Simulation summary

compound	space group	system	functional	remark	result
β-Si3N4	P63/m	Be on Si's site, charge -2, no free-carrier scattering, 1e20 defects/cm³	r2SCAN + T-matrix and Boltzmann transport	this method missed its lab check on dopants that give free carriers; the defect's scattering is probably a little low; the change in the bonds probably reaches beyond the atoms calculated; this method makes the pure crystal's conductivity far too high	lattice thermal conductivity perpendicular to the c axis at 300 K 117 W m⁻¹ K⁻¹; c-axis lattice thermal conductivity κ_L at 300 K 248 W m⁻¹ K⁻¹
the gas-phase dissociative ionization e⁻ + SiF(NCO) → Si(NCO) + F⁺ + 2 e⁻	-	-	PBE0-D3(BJ)//ωB97X-D3(BJ)	not checked against measurements	thermochemical reaction threshold ΔE(0 K) 23.54 eV
a-In₂O₃	-	In atom (with a share of the trapped electrons; neighbours O at 2.10, 2.12, 2.18 and 2.30 Å; nearest metal In at 2.87 Å; 5.38 Å from the defect) at interstitial H (charge -1; as a hydroxyl; nearest metals In at 2.6 Å, In at 2.7 Å, In at 3.0 Å, In at 3.1 Å and In at 3.2 Å)	LAK ΔSCF on r2SCAN geometries	not checked against measurements; a learned potential made the glass; it may ionize in a larger cell; metals trap two of the electrons, and in HSE06 such forms are almost never as stable as charge +1; includes a lasting rearrangement of the glass; without the cell's charged background, about 0.2 eV higher per unit of positive charge	In 3d core-level binding energy shift relative to the In average in the defect-free film -0.40 eV
ZrO₂:La,Gd (P21/c monoclinic), La on 3.12% and Gd on 3.12% of cation sites, compensating vacancies on 1.56% of O sites	-	stress-free, one quasi-random Zr30LaGdO63 cell	LDA	not checked against measurements	energy difference from the polar Pca2_1 phase, E − E(Pca2_1) -19.2 meV per formula unit